Simulation summary

crystal; symmetry; functional; remark; result
Ge4 O9 Sr1; P321, trigonal; r2SCAN meta-GGA; signs depend on the cell's orientation; "piezoelectric stress coefficient e11 -0.01 C/m2; piezoelectric stress coefficient e14 -0.09 C/m2"
B1 Cu1 Se2; Pna2₁, orthorhombic; r2SCAN meta-GGA; signs depend on the cell's orientation; "piezoelectric stress coefficient e15 -0.04 C/m2; piezoelectric stress coefficient e24 -0.08 C/m2; piezoelectric stress coefficient e31 -0.02 C/m2; piezoelectric stress coefficient e32 -0.05 C/m2; piezoelectric stress coefficient e33 0.20 C/m2"
Ga1 La1 Se2; Pm, monoclinic; r²SCAN+rVV10 and r²SCAN; signs depend on the cell's orientation; "piezoelectric stress coefficient e11 0.39 C/m2; piezoelectric stress coefficient e12 -0.58 C/m2; piezoelectric stress coefficient e13 0.17 C/m2; piezoelectric stress coefficient e15 0.00 C/m2; piezoelectric stress coefficient e24 -0.45 C/m2; piezoelectric stress coefficient e26 -0.30 C/m2"
Li8 Nb7 O24 Ta1; R3, rhombohedral; r2SCAN meta-GGA; signs depend on the cell's orientation; "piezoelectric stress coefficient e11 0.01 C/m2; piezoelectric stress coefficient e14 0.01 C/m2; piezoelectric stress coefficient e15 -3.66 C/m2; piezoelectric stress coefficient e22 2.45 C/m2; piezoelectric stress coefficient e31 -0.38 C/m2; piezoelectric stress coefficient e33 -1.74 C/m2"
ZnIn2GeO6; R3; r2SCAN meta-GGA; signs depend on the cell's orientation; "piezoelectric stress coefficient e11 -0.28 C/m2; piezoelectric stress coefficient e14 0.19 C/m2; piezoelectric stress coefficient e15 -0.55 C/m2; piezoelectric stress coefficient e22 -0.13 C/m2; piezoelectric stress coefficient e31 -1.76 C/m2; piezoelectric stress coefficient e33 -2.79 C/m2"
ordered Mg₀.₈Hg₀.₂S; R3m, rhombohedral; r2SCAN meta-GGA; signs depend on the cell's orientation; "piezoelectric stress coefficient e15 0.18 C/m2; piezoelectric stress coefficient e22 0.33 C/m2; piezoelectric stress coefficient e31 0.19 C/m2; piezoelectric stress coefficient e33 -0.40 C/m2"
Ba4 O3; P4̄3m, cubic; r²SCAN+rVV10 and r²SCAN; signs depend on the cell's orientation; piezoelectric stress coefficient e14 -0.09 C/m2
Cu8 Ge1 S6; Pmn2₁, orthorhombic; r2SCAN meta-GGA; signs depend on the cell's orientation; "piezoelectric stress coefficient e15 0.25 C/m2; piezoelectric stress coefficient e24 -0.19 C/m2; piezoelectric stress coefficient e31 0.21 C/m2; piezoelectric stress coefficient e32 -0.52 C/m2; piezoelectric stress coefficient e33 -1.42 C/m2"
AlPO4; I-4; r2SCAN meta-GGA; signs depend on the cell's orientation; "piezoelectric stress coefficient e14 0.06 C/m2; piezoelectric stress coefficient e15 -0.10 C/m2; piezoelectric stress coefficient e31 -0.26 C/m2; piezoelectric stress coefficient e36 0.20 C/m2"
BaAg2SiTe2Se2; C2; r²SCAN+rVV10 and r²SCAN; signs depend on the cell's orientation; "piezoelectric stress coefficient e14 0.02 C/m2; piezoelectric stress coefficient e16 -0.31 C/m2; piezoelectric stress coefficient e21 -0.53 C/m2; piezoelectric stress coefficient e22 -0.20 C/m2; piezoelectric stress coefficient e23 -0.27 C/m2; piezoelectric stress coefficient e25 0.07 C/m2"
VO2; P1; r²SCAN+U and HSE06; signs depend on the cell's orientation; "piezoelectric stress coefficient e11 -0.99 C/m2; piezoelectric stress coefficient e12 -1.57 C/m2; piezoelectric stress coefficient e13 -0.30 C/m2; piezoelectric stress coefficient e14 0.76 C/m2; piezoelectric stress coefficient e15 0.27 C/m2; piezoelectric stress coefficient e16 0.04 C/m2"
Ag1 Al4 In1 Te8; C2, monoclinic; r²SCAN+rVV10 and r²SCAN; signs depend on the cell's orientation; "piezoelectric stress coefficient e14 -0.02 C/m2; piezoelectric stress coefficient e16 0.10 C/m2; piezoelectric stress coefficient e21 0.11 C/m2; piezoelectric stress coefficient e22 -0.03 C/m2; piezoelectric stress coefficient e23 -0.10 C/m2; piezoelectric stress coefficient e25 -0.02 C/m2"
half-Heusler ErPtSb; -; r2SCAN meta-GGA; signs depend on the cell's orientation; piezoelectric stress coefficient e14 0.36 C/m2
Ba7Nb3O15; P1; r²SCAN and HSE06; signs depend on the cell's orientation; "piezoelectric stress coefficient e31 -0.13 C/m2; piezoelectric stress coefficient e32 0.00 C/m2; piezoelectric stress coefficient e33 -0.12 C/m2; piezoelectric stress coefficient e34 -0.03 C/m2; piezoelectric stress coefficient e35 -0.07 C/m2; piezoelectric stress coefficient e36 0.04 C/m2"
Hg1 Rb2 Sn1 Te4; I4̄2m, tetragonal; r²SCAN+rVV10 and r²SCAN; signs depend on the cell's orientation; "piezoelectric stress coefficient e14 0.13 C/m2; piezoelectric stress coefficient e36 0.06 C/m2"
Al2 Se3 Te1 Zn1; P1, triclinic; r²SCAN+rVV10 and r²SCAN; signs depend on the cell's orientation; "piezoelectric stress coefficient e31 0.00 C/m2; piezoelectric stress coefficient e32 0.00 C/m2; piezoelectric stress coefficient e33 -0.01 C/m2; piezoelectric stress coefficient e34 -0.01 C/m2; piezoelectric stress coefficient e35 -0.02 C/m2; piezoelectric stress coefficient e36 0.10 C/m2"